First-principles data

Within rev-vdW-DF2, the band of the twist of NH2 bonded to two Si (mixed with the Mo-N stretch of N bonded to Mo and Si; Si-N stretch of N bonded to Mo and Si; the lower in wavenumber of 2 such; one mode per cell) at the reacting site after the step N-H* + MoF6 → N-MoF5* + HF on β-Si₃N₄(0001) with surface densities of 6.0 nm⁻² for NH₂ and 6.0 nm⁻² for NH (cell covering 1.5 square nanometres) (remark: such values missed their lab check in r2SCAN+rVV10; the product may have lower forms) is found to have a harmonic frequency of 1068 cm-1.
The reaction O-H* + butanal → O-(butanal·H)* on amorphous HfO₂ with 6.7×10¹⁴ OH/cm² (cell footprint 1.19 nm², gas pressure set to 10 Pa) was studied in transition-state theory on HSE06-D3(BJ)//r2SCAN+rVV10 (remark: r2SCAN+rVV10 missed its lab check on sticking probabilities; one patch of a glass that a learned potential made; other bonds change too; with estimated vibrations), where its base-10 logarithm of the unimolecular rate constant from the adsorbed state in s⁻¹ at 250 °C equals 4.9.
An O atom (bonded to 1 In, 2 Ga and 2 Zn; 3.98 Å from the defect) at interstitial H (charge +1; as a hydroxyl; nearest metals Ga at 2.3 Å, Zn at 2.6 Å, In at 2.8 Å, In at 2.9 Å and In at 3.0 Å) in InGaZnO₄ (amorphous) was studied in LAK on r2SCAN geometries (remark: such values missed their lab check; a learned potential made the glass; includes a lasting rearrangement of the glass), where its C_Q (e²qQ/h) of ¹⁷O equals 1.80 MHz.
Within r2SCAN+rVV10//rev-vdW-DF2, H₂* cracking to 2 atomic H* on a CoAl(110) slab with an Al/Co mixed termination (remark: not checked against measurements; the slab's lower magnetic state isn't used) is found to have a reaction energy with each species adsorbed separately of -1.67 eV.